{"compound": "tetragonal AlCuHg2Te4", "space_group": "I-42m", "method": "r²SCAN", "net magnetic moment μ [μ_B/atom]": 0.00}
{"compound": "CrB-type vanadium monoboride", "space_group": "Cmcm", "method": "r²SCAN", "net magnetic moment μ [μ_B/atom]": 0.00}
{"compound": "tetragonal GeLi2O5V", "space_group": "P4/nmm", "method": "r²SCAN", "remark": "the magnetic order is undecided", "net magnetic moment μ [μ_B/atom]": 0.00}
{"compound": "orthorhombic BaF5Sb", "space_group": "Pbcm", "method": "r²SCAN", "net magnetic moment μ [μ_B/atom]": 0.00}
{"compound": "HoNbB4", "space_group": "Pbam", "method": "r²SCAN", "remark": "4f moments left out", "net magnetic moment μ [μ_B/atom]": 0.00}
{"compound": "rhombohedral Al3Co4Ge", "space_group": "R-3m", "method": "r²SCAN", "net magnetic moment μ [μ_B/atom]": 0.00}
{"compound": "FeCo4Ni7", "space_group": "P4/mmm", "method": "r²SCAN", "net magnetic moment μ [μ_B/atom]": 1.29}
{"compound": "K5CuO2S", "space_group": "P4/mmm", "method": "r2SCAN+rVV10", "net magnetic moment μ [μ_B/atom]": 0.00}
{"compound": "orthorhombic GeSiZr", "space_group": "Cmcm", "method": "r²SCAN", "net magnetic moment μ [μ_B/atom]": 0.00}
{"compound": "Ca2Ir2Si", "space_group": "C2/c", "method": "r²SCAN", "net magnetic moment μ [μ_B/atom]": 0.00}
{"compound": "monoclinic Hf15O32V", "space_group": "Cm", "method": "r²SCAN", "remark": "the magnetic order is undecided", "net magnetic moment μ [μ_B/atom]": 0.02}
{"compound": "orthorhombic La2O5Sn", "space_group": "Pnma", "method": "r²SCAN", "net magnetic moment μ [μ_B/atom]": 0.00}
{"compound": "rhombohedral InPSZn", "space_group": "R3m", "method": "HSE06", "net magnetic moment μ [μ_B/atom]": 0.00}
{"compound": "trigonal Ge4O9Sr", "space_group": "P321", "method": "HSEsol", "net magnetic moment μ [μ_B/atom]": 0.00}
{"compound": "triclinic F48Ga8MoTa7", "space_group": "P1", "method": "r²SCAN", "remark": "the magnetic order is undecided", "net magnetic moment μ [μ_B/atom]": 0.02}
{"compound": "orthorhombic AgCaCu4", "space_group": "Cmmm", "method": "r²SCAN", "net magnetic moment μ [μ_B/atom]": 0.00}
{"compound": "monoclinic Bi7Cs3Se12", "space_group": "Cm", "method": "r2SCAN+rVV10", "net magnetic moment μ [μ_B/atom]": 0.00}
{"compound": "otavite (CdCO3)", "space_group": "R-3c", "method": "r²SCAN", "net magnetic moment μ [μ_B/atom]": 0.00}
{"compound": "rhombohedral MnNi3ScZr", "space_group": "R3m", "method": "r²SCAN", "net magnetic moment μ [μ_B/atom]": 0.51}
{"compound": "orthorhombic O8P2Rb2Zr", "space_group": "Pnma", "method": "r²SCAN", "net magnetic moment μ [μ_B/atom]": 0.00}
{"compound": "trirutile-type lithium hexafluorogermanate", "method": "r2SCAN+rVV10", "net magnetic moment μ [μ_B/atom]": 0.00}
{"compound": "cubic AlN8Ti7", "space_group": "Fm-3m", "method": "PBEsol", "net magnetic moment μ [μ_B/atom]": 0.00}
{"compound": "tetragonal Nb7W", "space_group": "I4/mmm", "method": "r²SCAN", "net magnetic moment μ [μ_B/atom]": 0.00}
{"compound": "HgZnGeS4", "space_group": "I-4", "method": "r²SCAN", "net magnetic moment μ [μ_B/atom]": 0.00}